First-principles data

Hf6ZrTiO2 [P4/mmm] was studied in PBEsol, where its compression modulus equals 147 GPa. CdZn2S3 [P3m1] was studied in PBEsol, where its compression modulus equals 71 GPa. Within PET-OMat-S (machine-learned potential), LaEuTi2O6 [P4/mmm] is found to have a compression modulus of 175 GPa. Within r²SCAN, ordered Hg0.75Mg0.25Te [R3m] is found to have a compression modulus of 39 GPa. In5Lu3 [Cmmm] (keeping the Sc3In5 lattice) was studied in MACE-MPA-0 (machine-learned potential), where its compression modulus equals 77 GPa. PbGeSO6 [P312] was studied in r²SCAN, where its compression modulus equals 137 GPa. ZnTeSe4 [P2/c] was studied in PET-OMAD-S (machine-learned potential), where its compression modulus equals 23 GPa. Within MACE-MPA-0 (machine-learned potential), ordered ZnGe0.5Sn0.5As2 [I-42m] is found to have a compression modulus of 60 GPa. MgTi3Ru4 [R-3m] (on the lattice of MgTi3Fe4) was studied in PBEsol, where its compression modulus equals 341 GPa. Within MACE-MPA-0 (machine-learned potential), Cu7Au [Fm-3m] is found to have a compression modulus of 133 GPa. Within HSE06, WCdN2 [P63/mmc] (keeping the ZnWN2 lattice) is found to have a compression modulus of 471 GPa. Within PET-OMat-S (machine-learned potential), Ni4Pt3 [Imm2] is found to have a compression modulus of 214 GPa. RhIrMoAl [Pmmm] was studied in PBEsol, where its compression modulus equals 258 GPa. Pt2B [P4/mmm] was studied in PBEsol, where its compression modulus equals 282 GPa. Ni4TiS4 [I-42m] was studied in r²SCAN, where its compression modulus equals 116 GPa. Within PET-OMat-S (machine-learned potential), Ga4Fe3Mn [R3] is found to have a compression modulus of 114 GPa. NbTaInC [P-3m1] was studied in SevenNet-l3i5 (machine-learned potential), where its compression modulus equals 163 GPa. CaTiSeO6 [P312] was studied in PBEsol, where its compression modulus equals 114 GPa. Au2HgSiS3Se [Cm] was studied in PBEsol (remark: doubtful), where its compression modulus equals 33 GPa. Within MACE-MPA-0 (machine-learned potential), V2ZrTe4 [Cm] is found to have a compression modulus of 44 GPa. Within r²SCAN, Pt5PdFe3Mn [Pmm2] (keeping the MnFe3PdNi5 lattice) (remark: doubtful: it relaxed to a cell whose proportions differ from the given one's by over 8%) is found to have a compression modulus of 484 GPa. Within MACE-MPA-0 (machine-learned potential), MgCu2GeS2Se2 [C2] is found to have a compression modulus of 62 GPa. Within SevenNet-0 (machine-learned potential), AuNa2K3O2Te [P-4m2] is found to have a compression modulus of 24 GPa. NiCoRuV [Pmmm] (keeping the VRuCoPt lattice) was studied in r²SCAN (remark: doubtful), where its compression modulus equals 147 GPa.